First-principles data

We ran DFT (r2SCAN) on beta-lithium gallium oxide and found that its energy change ΔE on splitting off solid Li2O is 1.17 eV per formula unit.